Formula & Space group & Case & Functional & Remark & Result \\
\hline
Co$_3$CuAl$_2$ intermetallic & P3m1 & (11$\bar{2}$0) face, 3.9 Å thick & DFT-PBEsol & - & workfunction 4.3 eV \\
palladium germanide (Pd$_4$Ge) & Cmmm & - & DFT-PBEsol & - & bulk elastic modulus 177 GPa \\
bismuth indium selenide (BiInSe$_3$) & Pnma & (1 0 0) face, 14.7 Å thick & SCAN & - & calculated minimum direct energy gap 1.311 eV \\
RuCo$_2$Ni$_3$Al$_6$ intermetallic & P2/m & point defect In$_{\mathrm{Al}}$ (site 2 of 3), x_In = 8.33% & DFT-PBEsol & doubtful & net spin magnetisation per cell 1.433 Bohr magnetons \\
Sr$_6$SiGeN$_6$ & R3 & - & DFT-PBEsol & - & V/N 18 Å3/atom \\
LuSF & R$\bar{3}$m & (11$\bar{2}$0) face, 5.8 Å thick & DFT-r2SCAN & - & calculated minimum direct energy gap 2.674 eV \\
Rh5InAl4 & P4/mmm & (101) surface, 8.7 Å film & DFT (LDA) & doubtful: it includes the strain energy of another functional's geometry & surface energy σ 2.8 J m-2 \\
Ir$_4$Bi$_4$Te$_3$S & R3 & - & PET-OMAD-S (machine-learned potential) & - & V/N 22 Å3/atom \\
TiMo$_2$Pt intermetallic & P4$_2$/mmc & neutral point defect Va$_{\mathrm{Mo}}$, supercell size: 32 atoms & r2SCAN+SOC & - & average DOS within approximately ±0.4 eV of the Fermi level 1.025 states/eV per atom \\
IrNi$_3$CuAl$_5$ intermetallic & P4mm & - & MACE-MPA-0 (machine-learned potential) & - & G$_{VRH}$ 72.96 GPa; Young's modulus (Voigt–Reuss–Hill average) 192.5 GPa; single-crystal elastic constant C11 237.0 GPa; single-crystal elastic constant C12 149.1 GPa; single-crystal elastic constant C13 150.3 GPa; single-crystal elastic constant C33 222.7 GPa \\
Sr$_6$AgCu intermetallic & P$\bar{3}$1c & point defect Pt$_{\mathrm{Ag}}$, on 1 of 4 sublattice sites & DFT-r2SCAN & - & length of lattice vector a 7.613 Å; c 14.49 Å; average distance from the impurity site to the 6 nearest atoms 3.007 Å; change in average atomic volume -1.263 % \\
Co$_2$Pt$_3$Cu intermetallic & P4/mmm & (1 0 1) face, 5.2 Å thick & DFT-r2SCAN & - & workfunction 5.0 eV \\
cesium tantalum bromide (Cs$_2$TaBr$_6$) & Fm$\bar{3}$m & neutral point defect Va$_{\mathrm{Ta}}$, 36-atom cell, μ$_i$ = μ$_i$(pure element) & rev-vdW-DF2 & doubtful: it includes the strain energy of another functional's geometry & defect formation energy 3.3 eV \\
Pd$_2$Zn$_3$Al$_2$ intermetallic & C2/m & (0 0 1) face, 12.6 Å thick & DFT-HSE06 & - & workfunction 4.3 eV \\
CoNiZn$_2$ intermetallic & Fm$\bar{3}$m & - & DFT-PBEsol & - & heat of formation -0.1 eV/atom \\
IrB3 & P-6m2 & (11-20) surface, 5.8 Å film & SG4 & - & surface energy σ 2.3 J m-2 \\